Q: What does AM05 give for a neutral cadmium vacancy defect (site 2 of 3) in Cd₃Zn₄O₇ (R3m) (42-atom supercell, elemental reference states) (remark: doubtful: it includes the strain energy of another functional's geometry)?
A: The ΔE_f is 5.0 eV.

Q: What does HSE06+D3(BJ) give for a neutral Mg interstitial in MgSn2O3 (Pmmn) (24-atom cell)?
A: The theoretical largest energy gap near the Fermi level is 1.250 eV and the theoretical energy gap between occupied and unoccupied states is 1.250 eV.

Task: estimate the r2SCAN meta-GGA result for a substitutional gold impurity at the zinc site (site 2 of 3) in Sr₂Zn₄In₃Ge (C222) (1 out of 12).
Answer: substitutional energy -0.5 eV

Task: estimate the WC result for Y₃Sc₂(112̄0) (R3̄m) (d_slab = 6.8 Å).
Answer: vacuum work function 2.3 eV

Task: estimate the HSE06 hybrid DFT result for Ni₆Co₅Pt (Pm) (remark: doubtful: it includes the strain energy of another functional's geometry).
Answer: ΔH_mix relative to NiPt (P2/m) and NiCo (P2/m) -7.708 meV/atom

Q: What does r2SCAN meta-GGA give for Zr₃CP(100) (Cmcm) (d_slab = 3.4 Å)?
A: The mean nearest-neighbor separation is 2.244 angstrom, the film thickness measured between the outermost atomic centers is 2.498 angstrom and the shortest interatomic distance d_min is 2.091 angstrom.

Q: What does r2SCAN+SOC give for HfTa₃C₂As₂(112̄0) (P3m1) (d_slab = 8.3 Å)?
A: The vacuum work function is 4.2 eV.

Task: estimate the r2SCAN+rVV10 result for a neutral indium-on-scandium antisite defect (site 2 of 2) in Sc₃InAl₂N₆ (C2/m) (36-atom supercell, elemental reference states) (remark: doubtful: it includes the strain energy of another functional's geometry).
Answer: ΔE_f 4.8 eV

Q: What does r2SCAN meta-GGA give for AgCu₂Sn₄(101̄1) (R3̄m) (d_slab = 11.2 Å)?
A: The mean nearest-neighbor separation is 2.673 angstrom, the film thickness measured between the outermost atomic centers is 9.695 angstrom and the shortest interatomic distance d_min is 2.620 angstrom.

Q: What does r2SCAN-L give for a neutral As vacancy (next to 6 Rh and 3 Ti) in TiRhAs (P31m) (27-atom cell, from the pure elements) (remark: doubtful: it includes the strain energy of another functional's geometry)?
A: The ΔE_f is 1.2 eV.

Q: What does MS-PBEl give for HfTaAg(110) (P4/nmm) (d_slab = 14.4 Å)?
A: The density of states within about 0.2 eV of the Fermi energy is 0.867 states/eV per atom.

Q: What does r2SCAN meta-GGA give for Tl₂RuCl₂Br₄(110) (C2/m) (d_slab = 17.0 Å)?
A: The CBM depth below vacuum is 6.0 eV.

Task: estimate the r2SCAN meta-GGA result for TaW₃Mo (Fmm2).
Answer: unit-cell parameter a 3.181 angstrom, b lattice parameter 4.516 angstrom, c 22.56 angstrom, calculated density 16.98 g/cm^3, mean nearest-neighbor separation 2.734 angstrom and mean bond length at the Mo site for 8-fold coordination 2.744 angstrom

Q: What does r2SCAN+SOC give for La₄Ni₃Sb₈ (Fmm2)?
A: The density of states within about 0.4 eV of the Fermi energy is 0.553 states/eV per atom.

Task: estimate the r2SCAN+rVV10+SOC result for a substitutional tin impurity at the antimony site (site 2 of 2) in ordered Ga₀.₂₅Al₀.₇₅P₀.₅Sb₀.₅ (Cm) (1 out of 12) (remark: doubtful).
Answer: substitutional energy 1.1 eV

Q: What does r2SCAN meta-GGA give for a neutral Sn-on-Ti antisite in Ba2SnTiO6 (Fm-3m) (40-atom cell, from the pure elements) (remark: doubtful)?
A: The ΔE_f is 4.9 eV.

Q: What does r2SCAN meta-GGA give for Pt₁₂AuSb₃ (P4/mmm)?
A: The unit-cell parameter a is 4.031 angstrom and the c is 16.23 angstrom.

Task: estimate the HSE06 hybrid DFT result for a neutral Ge vacancy (next to 3 Hf and 6 Mo) in HfMoGe (P31m) (27-atom cell).
Answer: density of states within about 0.4 eV of the Fermi energy 0.423 states/eV per atom

Q: What does DFT-LDA give for a substitutional manganese impurity at the germanium site in tetragonal MoGe₂ (1 out of 18)?
A: The density of states within about 0.4 eV of the Fermi energy is 0.352 states/eV per atom, the spin polarization near the Fermi level is 17.02 %, the total spin magnetic moment of the cell is 3.646 μB and the highest spin magnetic moment among all atomic sites is 3.302 μB.

Q: What does MS0 give for a neutral lanthanum vacancy defect in BaLaAgS₃ (P2₁/m) (24-atom supercell, elemental reference states) (remark: doubtful: it includes the strain energy of another functional's geometry)?
A: The ΔE_f is 8.3 eV.

Task: estimate the r2SCAN meta-GGA result for Sr2Ni2SbAsN (P1).
Answer: atomic volume 20 Å^3/atom

Task: estimate the DFT (PBEsol) result for HfSc₇As₄ (I4̄2m).
Answer: arithmetic mean of the Voigt and Reuss shear moduli 59.54 GPa, E_Hill 148.1 GPa, highest zone-center phonon frequency of the computed cell 312.9 cm⁻¹, Hill-averaged Poisson ratio 0.244, polycrystalline longitudinal elastic wave velocity v_l 5.555 km s⁻¹ and speed of sound (shear waves, polycrystal) 3.234 km s⁻¹

Task: estimate the SevenNet-0 (machine-learned potential) result for a substitutional phosphorus impurity at the tin site in half-Heusler TaCoSn (F4̄3m) (1 out of 8).
Answer: substitutional energy -0.8 eV

Task: estimate the MACE-MPA-0 (machine-learned potential) result for a substitutional calcium impurity at the tellurium site in paratellurite (TeO₂) (1 out of 8).
Answer: substitutional energy -3.6 eV